First-principles data

DFT (r2SCAN) predicts that Cd₃NaO₄ [Cmmm] has a shear elastic modulus of 43 GPa and a Young modulus of 115 GPa.

DFT (r2SCAN) predicts that Al₂Ge₂Li₂Sr [R3̄m] has a shear elastic modulus of 40 GPa and a Young modulus of 96 GPa.

r2SCAN+rVV10 predicts that NaZn2InTe4 [I-4] has a shear elastic modulus of 12 GPa and a Young modulus of 33 GPa.

DFT (r2SCAN) gives AlFe₅Si₄ [P4/mmm] a shear elastic modulus of 158 GPa and a Young modulus of 393 GPa.